Q: What does DFT-r2SCAN give for V_O near the orthorhombic Hf0.5Zr0.5O2(100)/amorphous SiO2 interface (0.6 Å into the amorphous SiO2 from interface 1, total charge +1, reaction: H in the O vacancy → the vacancy + H on a nearby anion) (remark: one path at one site in one model; only H's modes are counted, with one too many at the saddle; not checked against measurements)?
A: The zero-point energy correction to the forward activation energy, with hydrogen is 0.006 eV, the zero-point energy of the transition state minus that of the reactant state, with deuterium is 0.004 eV, the zero-point contribution to the barrier of the back reaction with hydrogen is -0.056 eV, the zero-point correction to the reverse barrier with deuterium is -0.040 eV, the reaction-energy shift from zero-point motion for ¹H is 0.062 eV and the ΔZPE of reaction for D is 0.044 eV.

Q: What does B2GP-PLYP-D3(BJ)//ωB97X-D3(BJ) give for dissociative electron attachment to gas-phase Pt(OAc)2 yielding rearranged Pt(OAc)⁻ and OAc (remark: not checked against measurements)?
A: The thermochemical threshold at 0 K is 2.51 eV.

Q: What does HSE06 on r2SCAN geometries give for an O atom (bonded to 4 Zn; 1.93 Å from the defect) at interstitial H (charge +1; as a hydroxyl; nearest metals Zn at 2.5 Å, Zn at 2.5 Å, Zn at 2.5 Å, Zn at 2.6 Å and Zn at 2.7 Å) in non-crystalline In-Zn oxide of metal composition In:Zn = 1:5 (remark: such values missed their lab check; a learned potential made the glass)?
A: The ¹⁷O quadrupole coupling constant (C_Q) is -2.13 MHz.

Q: What does DFT-r2SCAN give for an In atom (bonded to 6 O; to 5 O without the defect; 2.72 Å from the defect) at an O vacancy (charge +2; the missing O was bonded to 4 In; nearest metals In at 2.2 Å, In at 2.2 Å, In at 2.7 Å, In at 3.4 Å and In at 3.7 Å) in non-crystalline In–Ga–Zn oxide with [In]:[Ga]:[Zn] = 4:1:1 (remark: not checked against measurements; a learned potential made the glass; includes a lasting rearrangement of the glass; without the cell's charged background, about 0.2 eV higher per unit of positive charge; with the core hole its sign may differ)?
A: The initial-state ΔBE(In 1s) vs. the In mean in the defect-free film is 0.00 eV and the initial-state In 1s core-level binding energy shift relative to the same atom in the defect-free structure is 0.03 eV.

Task: estimate the PBEsol on r2SCAN geometries result for dissolved Ir in Rh in Fm-3m (remark: the same calculation in r2SCAN missed its lab check on differences between solutes).
Answer: equilibrium activation enthalpy of vacancy-assisted diffusion, with its most stable site as the zero of energy 4.61 eV

Task: estimate the B3LYP-D4/C-PCM result for the first transition state in the aqueous cleavage of the Si-N bond of Si(OH)3-N(SiH3)2 (a cluster model of silicon nitride) by water (helped by HF) (3 further explicit waters, etchant at 1 mol/L, associative path; at this point: Si-O forms).
Answer: Si-N bond distance (bond to the leaving group) 1.884 angstrom, imaginary frequency magnitude 84 cm⁻¹, internuclear distance of the nascent Si–O bond 2.480 angstrom and entering group–reaction centre–leaving group angle 173 degrees

Task: estimate the DFT-r2SCAN result for an extra Ca atom in organosilicate glass (SiCOH) with CH2 as a quarter of its bridges (charge +2, mean over cells) (remark: the glass is a bond-switching model).
Answer: Bader charge of Ca in the initial state of the migration 1.70 e, initial-state total magnetic moment for migration 0 μB, NN distance of Ca (initial state, IS, of the migration path) 2.39 angstrom and strain energy of the amorphous host at the initial state of the hop 1.48 eV

Q: What does CCSD(T)//ωB97X-D3(BJ) give for the gas-phase dissociative electron attachment e⁻ + GaMe(OMe) → GaMe + OCH3⁻ (remark: not checked against measurements)?
A: The thermochemical threshold at 0 K is 0.80 eV.

Task: estimate the RPBE//rev-vdW-DF2 result for the reaction (CH3)3CNH2* → CH3C(CH3)CH3* + NH2* on N-terminated ε-TaN(10-11) (remark: not checked against measurements).
Answer: reaction energy for separately adsorbed reactants and products -0.53 eV

Task: estimate the r2SCAN-D4//ωB97X-D3(BJ) result for the gas-phase dissociative electron attachment e⁻ + RhCp(CNMe) → Rh(CNMe) + Cp⁻ (CNMe: methyl isocyanide) (remark: not checked against measurements; a ground state's spin is unsure).
Answer: thermochemical threshold at 0 K 1.37 eV

Q: What does HSE06 on r2SCAN geometries give for an In atom (neighbours O at 2.08, 2.09, 2.23, 2.28, 2.30 and 2.38 Å; nearest metal In at 3.03 Å; 4.56 Å from the defect) at an O vacancy (charge +1; the missing O was bonded to 2 In and 1 Ga; nearest metals Ga at 1.9 Å, In at 2.7 Å, Ga at 3.0 Å, Ga at 3.2 Å and In at 3.2 Å) in amorphous In-Ga oxide (In:Ga = 1:2) (remark: a learned potential made the glass; it may ionize in a larger cell; this form is never the stable one in HSE06)?
A: The site-projected s spin magnetisation (PAW sphere) is 0.003 electrons, the p-orbital spin population in the atom's PAW sphere is 0.000 electrons and the n_d↑ − n_d↓ in the atom's PAW sphere is 0.000 electrons.

Q: What does HSE06+rVV10 on r2SCAN+rVV10 geometries give for one Ir atom on defect-free freestanding single-layer 1T-PtSe2 (remark: not checked against measurements; may not be converged; a lower state that displaces an atom of the sheet isn't counted)?
A: The through-plane migration barrier across the sheet from the deepest site is 1.49 eV.